Simulation summary

Crystal  Functional  Remark  Result
ZnS(001) with a VSi2 overlayer  r2SCAN with HSE06 band edges  this method failed a lab check: a barrier's change between two contacts on one III–V crystal; this method failed a lab check: a barrier's change between two nitrides or other such compounds on Si or Ge  electron barrier 1.25 eV; hole barrier 2.11 eV
F-43m ZnSe(110) on Pnma LaGaO3(001), fit 2  r2SCAN+rVV10  -  work of separation 1.21 J/m²; shortest distance across 2.00 Å; interface dipole 1.15 eV